First-principles data

a-SiO$_2$ (4.1 OH/nm²), band of the Mo-O stretch of O bonded to Mo (one mode per cell) at the reacting site before the step O-H* + O-MoOCl3* → (O)2MoOCl2* + HCl (earlier: MoOCl4 binds at O-H and loses Cl as HCl), 1.5 nm² cell | rev-vdW-DF2 (remark: not checked against measurements; one small patch, and a learned potential made the glass) | per-cell infrared absorption intensity for light polarized normal to the surface 0.0 km/mol